Calculated properties

Crystal	Case	Functional	Remark	Result
substitutional Ru at the Ir site 0.3 Å below the Al/Ir-terminated IrAl(110) surface	-	rev-vdW-DF2	this method missed its lab check on pure metals	substitution energy (Ru taken from solid Ru, Ir returned to solid Ir) 0.75 eV; segregation energy (from the like site 4.4 Å deep, negative if this site is favored) 0.58 eV
anatase (titanium(IV) oxide)	interstitial Pd (Pd_i), with the pure elements as reservoirs	HSE	a lower state may be missing; a hybrid suits this metal reservoir poorly; not checked against measurements	formation energy with Fermi level in mid gap 0.07 eV; most stable charge with Fermi level in mid gap 2 e; formation energy with Fermi level at valence band top (charge +4) -6.41 eV; formation energy with Fermi level at valence band top (charge +2) -3.61 eV; formation energy with Fermi level at valence band top (charge +1) -0.52 eV; formation energy with Fermi level at valence band top (charge 0) 3.07 eV
a-InGaZnO4 (6.9 OH/nm²)	Hf atom (in Cl3Hf; bonded to 3 Cl, and to 2 O of the surface) of the adsorbed product of the step O-H* + HfCl4 → O-HfCl3* + HCl, coverage 0.86 per nm²	HSE06 ΔSCF on r²SCAN+rVV10 geometries	its lab check passed, but had no case like this; one small patch, and a learned potential made the glass; the surface is metastable, as it has a lower form; its calibration, in a metal, may not carry over; the product may have lower forms; less sure for a transition metal in a compound	core-level Hf 4f7/2 binding energy (from the vacuum level of the adsorbate-free surface, calibrated to one measured line) 22.07 eV
gas-phase dissociative ionization e⁻ + HNMe2 → CH2NHMe + H⁺ + 2 e⁻	parent molecule: dimethylamine	CCSD(T)//ωB97X-D3(BJ)	-	thermochemical threshold energy at 0 K 17.52 eV